Crystal	Space group	Case	Functional	n-type Seebeck coefficient S (CRTA, n = 10²⁰ cm⁻³, T = 300 K) [uV/K]	Seebeck coefficient at 300 K and a hole concentration of 10²⁰ cm⁻³ in the constant relaxation time approximation [uV/K]
Ge2MoN4	P-6m2, #187	temperature: 300, doping: 20	a constant relaxation time in r²SCAN with spin-orbit coupling	-124	152